Calculated properties

amorphous InGaZnO4, O atom (of a hydroxyl; neighbours In at 2.18 Å (which has 5 O), In at 2.23 Å (6 O), In at 2.52 Å (6 O); H at 0.970 Å; 0.97 Å from the defect) at interstitial H (charge +1; as a hydroxyl; nearest metals In at 2.6 Å, In at 2.6 Å, In at 2.8 Å, Ga at 3.3 Å and In at 3.3 Å), broadened by 1 eV, energy scale aligned to the experimental peak of ZnO | r2SCAN with a full core hole (remark: not checked against measurements; a learned potential made the glass) | O K-edge absorption cross section at the 1st of 3 peaks: 1.89 Mb | σ_abs at O K-edge peak 2 of 3: 0.79 Mb | oxygen K-edge X-ray absorption cross section at peak 3 of 3: 0.47 Mb